Computed values

Within HSE06, La2AgZn3 (P-6m2) is found to have an average DOS within approximately ±0.2 eV of the Fermi level of 0.853 states/eV per atom.
Within PBEsol+SOC, LaAgZnGa2 (I-4m2) is found to have an average DOS within approximately ±0.2 eV of the Fermi level of 0.391 states/eV per atom.